Computed values

Task: estimate the transition-state theory on r2SCAN+rVV10 result for the etch step *AlCl2 + *Cl → AlCl3(g) (the Al is an adatom, and takes Cl from the terrace) on RuAl(110) with 6.0 Cl per square nanometre adsorbed on its terrace (1.00 nm² surface cell) (remark: not checked against measurements; its electronic state is in doubt; r2SCAN+rVV10's magnetism here may be an artefact; the products lie above the transition state).
Answer: log10 of the rate constant for crossing the barrier (in s⁻¹) at 25 °C 9.1, log10 of the rate constant for crossing the barrier (in s⁻¹) at 250 °C 10.7 and log10 of the rate constant for crossing the barrier (in s⁻¹) at 600 °C 11.5

Q: What does r²SCAN give for a Ga atom (bonded to 4 O; 2.58 Å from the defect) at interstitial H (charge +1; as a hydroxyl; nearest metals Ga at 2.4 Å, Ga at 2.6 Å, In at 2.6 Å, Ga at 2.8 Å and Ga at 2.9 Å) in amorphous In-Ga-Zn oxide (In:Ga:Zn = 1:4:1) (remark: such values missed their lab check; a learned potential made the glass; includes a lasting rearrangement of the glass)?
A: The ⁷¹Ga quadrupolar coupling constant C_Q is 15.3 MHz and the quadrupole asymmetry parameter η is 0.51.

Q: What does rev-vdW-DF2 give for the transition state for diffusion of O into the Al-terminated Al3Ta(110) surface (1.4 O atoms/nm², between its most stable site up to 2.15 Å deep and that 2.15 to 4.3 Å deep)?
A: The vibrational wavenumber of O in the frozen host (lower of two modes normal to the path) is 378 cm⁻¹ and the vibrational wavenumber of O in the frozen host (upper of two modes normal to the path) is 463 cm⁻¹.

Task: estimate the r2SCAN+rVV10 result for the band of the twist of NH2 bonded to two Si (mixed with the Mo-N stretch of N bonded to Mo and Si; Si-N stretch of N bonded to Mo and Si; the lower in wavenumber of 2 such; one mode per cell) at the reacting site after the step N-H* + MoF6 → N-MoF5* + HF on β-Si3N4(0001) with 6.0 NH2 and 6.0 NH per nm² (1.5 nm² cell) (remark: not checked against measurements; the product may have lower forms).
Answer: IIR per cell (E ⊥ surface) 190 km/mol

Q: What does HSE06 on r2SCAN+rVV10 geometries give for polar orthorhombic ZrO₂ (Pca21) with clustered Ge dopants on 12.5% of the cation sites (free of stress, Zr₂₈Ge₄O₆₄ per cell, coherent 180° polarization switching through the tetragonal (t) phase) (remark: not checked against measurements)?
A: The polarization reversal barrier is 25.6 meV per formula unit.

Q: What does PBE0-D3(BJ) give for gaseous Rh(EtCp)(CO)2?
A: The dipole moment is 3.12 D, the E_HOMO is -5.93 eV, the calculated ΔE_HOMO-LUMO is 4.93 eV, the zero-point energy (ZPE) is 414.0 kJ/mol, the S° at T = 298 K is 464 J/(mol K) and the ω of the strongest IR band (harmonic) is 2139 cm⁻¹.

Task: estimate the a collision-limit estimate on CCSD(T)//PBE0-D3(BJ) result for the gas-phase reaction Rh(Me-amd)(CO)2 → Rh(Me-amd)(CO) + CO (Me-amd: N,N'-dimethylacetamidinato) (remark: not checked against measurements).
Answer: upper limit of log10 k∞ (k∞ in s⁻¹) at 200 °C -5.5, upper limit of log10 k∞ (k∞ in s⁻¹) at 300 °C -1.4 and upper limit of log10 k∞ (k∞ in s⁻¹) at 400 °C 1.5

Q: What does LAK ΔSCF on r2SCAN geometries give for an O atom (bonded to 4 Hf at 2.13 to 2.37 Å; 2.0 Å from the defect's centre; 4.5 Å into the monoclinic HfO2(010) from the electrode's outer plane) at an O vacancy (4.4 Å into the monoclinic HfO2(010) from the electrode's outer plane) in a stack of O-enriched TiN(001)/monoclinic HfO₂(010)/TiN(001) heterostructure (O excess of 7.5 nm⁻²) (remark: atoms' shifts narrowly missed their lab check; one small model of the interface)?
A: The ΔBE (O 1s, same atom, with defect minus without) is 0.77 eV.

Q: What does GGA-PBEsol give for the band of the Si-O stretch of OH bonded to Si (mixed with the bend of OH bonded to Si; motion of the slab's own bonds; 4 modes per cell) at the reacting site before the step O-H* + Si(nPr)(OMe)3 → O-Si(nPr)(OMe)2* + MeOH on (101)-oriented alpha-cristobalite SiO₂ with 4.9 Q3 Si-OH surface sites per nm² (cell area 1.6 nm²) (remark: not checked against measurements)?
A: The IIR per cell (E ⊥ surface) is 270 km/mol.

Task: estimate the PBE0-D3(BJ) result for gaseous WCl4(NH2)2.
Answer: dipole moment 0.00 D, E_HOMO -8.36 eV, calculated ΔE_HOMO-LUMO 4.17 eV, zero-point energy (ZPE) 154.8 kJ/mol, S° at T = 298 K 423 J/(mol K) and ω of the strongest IR band (harmonic) 366 cm⁻¹

Task: estimate the rev-vdW-DF2//r2SCAN+rVV10 result for W(CO)₆/Si(111):H, with each top-layer Si bonded to a single H (adsorbed as the whole molecule, 0.87 per square nanometre) (remark: not checked against measurements).
Answer: adsorption energy, negative when adsorption is favourable -0.28 eV

Q: What does LC-ωPBE-D3(BJ)/SMD//B3LYP-D4 with no outer waters and a literature proton hydration energy give for the solution equilibrium CH₂N₄ ⇄ CHN₄⁻ + H⁺ (solvent: water) (ligand, in any protonation state: tetrazolate) (remark: the same calculation in ωB97M-V/SMD missed its lab check; the method's mean absolute error on like measurements is 3.8 log units)?
A: The acid dissociation constant (pKa) at 25 °C is 9.5.